Computed values

We ran BEEF-vdW on the RhPdZnAl (110) surface (P4mm, #99) (10.7 Å film) and found that its work function is 5.0 eV.
When the (100) surface of RhPd8 (I4/mmm) (8.2 Å film) is calculated with WC, the computed band gap is 0.0 eV.
When Cs2PdNiH6 (P-3m1) is calculated with HSE, the computed band gap is 0.7 eV.
When the MgAg2Cu (110) surface (Fm-3m, #225) (6.7 Å film) is calculated with HSE12s (remark: doubtful), the density of states within about 0.2 eV of the Fermi level is 0.342 states/eV per atom.
When a neutral Ag-on-Rb antisite in RbAg3Se2 (C2/m) (36-atom cell, from the pure elements) is calculated with PET-OMAD-S+D3(BJ) (machine-learned potential), the formation energy is 3.3 eV.
We ran LDA on the (010) surface of Ca2GaGeAs (P21/m) (8.3 Å film) and found that its ionization potential is 3.8 eV.
When In2BiO2 (Fmmm) is calculated with GGA-PBEsol, the volume is 19 Å³/atom.
We ran GGA-PBEsol on Cs2CaClI3 (Immm) and found that its electron effective mass is 0.33 m_e.
We ran r²SCAN on LaY2Ga3N6 (C2, #5) (remark: doubtful) and found that its hole mass (harmonic mean over directions) is 1.718 m_e.
When neutral B at an interstitial site in ScRhZn4 (F-43m, #216) (24-atom cell, from the pure elements) is calculated with r²SCAN, the formation energy is 2.8 eV.
When the (001) surface of KLiCu2Cl4 (I222) (8.0 Å film) is calculated with HSE, the surface energy is 0.1 J/m2.
We ran HSEsol on Lu substituting for Sc in Sc2TiB6 (P-31m) (1 in 12) and found that its density of states within about 0.4 eV of the Fermi level is 0.212 states/eV per atom.
We ran PBEsol+D3(BJ) on a free-standing 2D crystal of GaSeF (Pnnm, #58) (2 layers) and found that its electron affinity is 4.7 eV.
We ran GGA-PBEsol on Cu3Ru3Ir2 (P-3m1) and found that its density of states within about 0.4 eV of the Fermi level is 0.828 states/eV per atom.
We ran GGA-PBEsol on the ScCrAs2 (11-20) surface (R-3m, #166) (5.6 Å film) and found that its mean distance to the nearest neighbour is 2.504 Å, its distance between the film's outermost nuclei is 4.003 Å and its shortest distance between two atoms is 2.421 Å.
When a slab model of the (010) surface of MnFe3Co (about 8 Å thick (on the ordered crystal's own axes), with Pd for the outermost Mn) is calculated with HISS, the computed band gap is 0.0 eV.
When Ge incorporated on the Sb sublattice in CaCu2Sb2O4Se2 (C2/m, #12) (1 in 8) is calculated with rVV10, the substitution energy is 0.6 eV.
We ran rev-vdW-DF2 on WMoSSe3 (P2_1/m, #11) (remark: doubtful) and found that its electron effective mass is 0.81 m_e.
When a neutral vacancy on the Cd sublattice in Yb5Cu2Cd (I4/mcm, #140) (32-atom cell, from the pure elements) is calculated with N12 (remark: doubtful: it includes the strain energy of another functional's geometry), the formation energy is 1.3 eV.
When the Y5SbBi4 (100) surface (Immm, #71) (6.6 Å film) is calculated with HSE (remark: doubtful: it includes the strain energy of another functional's geometry), the surface energy is 1.1 J/m2.
We ran r2SCAN+rVV10 on V2Pt9Ag (P4/mmm, #123) and found that its density of states within about 0.4 eV of the Fermi level is 0.862 states/eV per atom, its spin polarisation near the Fermi level is 28.36 % and its largest spin moment on one atom is 1.318 μB.
We ran r²SCAN on the Hf2PdAu3 (110) surface (P4mm, #99) (7.4 Å film) and found that its work function is 4.5 eV.
When the (11-20) surface of CaLaPd2As2 (P-3m1) (8.6 Å film) is calculated with r²SCAN, the mean distance to the nearest neighbour is 2.645 Å, the distance between the film's outermost nuclei is 6.669 Å and the shortest distance between two atoms is 2.453 Å.
When the LaScSe2 (11-20) surface (R-3m, #166) (7.9 Å film) is calculated with HSE, the work function is 2.6 eV.